DFT results

A (110) film of LiAg (≈11 Å thick, Li → Zn substitution at the outermost Li sites) was studied in r2SCAN, where its density of states within about 0.2 eV of the Fermi level equals 0.339 states/eV per atom.
Within PBE, Fe2CoNiB2 (110) (space group Fmm2) (film thickness 7.2 Å) is found to have a density of states within about 0.2 eV of the Fermi level of 0.800 states/eV per atom, a spin polarisation near the Fermi level of -43.65 % and a largest spin moment on one atom of 2.749 μB.
Within LDA, RuNiAl6 (11-20) (space group P-6m2) (film thickness 10.4 Å) is found to have a density of states within about 0.2 eV of the Fermi level of 0.312 states/eV per atom.
Within PBE, L21 Ni2MnIn (110) (film thickness 8.4 Å) is found to have a density of states within about 0.2 eV of the Fermi level of 0.677 states/eV per atom, a spin polarisation near the Fermi level of -19.93 % and a largest spin moment on one atom of 3.717 μB.
Within PBE, indium antimonide (space group Pmmn) is found to have a density of states within about 0.2 eV of the Fermi level of 0.615 states/eV per atom and a mean Fermi velocity of 8.076 10⁵ m/s.
ordered Ta0.5Nb0.5Ru (110) (space group P4/mmm) (film thickness 6.5 Å) was studied in r2SCAN, where its density of states within about 0.2 eV of the Fermi level equals 0.731 states/eV per atom.
The (010) surface of PdNiGe2 (space group Pmc21) (12.0 Å film) was studied in r2SCAN, where its density of states within about 0.2 eV of the Fermi level equals 0.455 states/eV per atom.
Within r2SCAN+rVV10, a sheet of NbMoSe4 (space group Cm) (1 layer) is found to have a density of states within about 0.2 eV of the Fermi level of 0.602 states/eV per atom.
ordered Sn0.5Si0.5 (space group I-4m2) was studied in PBE+SOC, where its density of states within about 0.2 eV of the Fermi level equals 0.417 states/eV per atom and its mean Fermi velocity equals 12.18 10⁵ m/s.
FeOCl (space group Pmmn) was studied in rev-vdW-DF2, where its density of states within about 0.2 eV of the Fermi level equals 1.064 states/eV per atom, its spin polarisation near the Fermi level equals -45.43 % and its largest spin moment on one atom equals 3.322 μB.
Within LDA, the (100) surface of TiSi (space group Cmmm) (7.3 Å film) is found to have a density of states within about 0.2 eV of the Fermi level of 0.751 states/eV per atom.
GeSi2C2Sn (100) (space group Imm2) (film thickness 9.3 Å) was studied in PBEsol, where its density of states within about 0.2 eV of the Fermi level equals 0.239 states/eV per atom.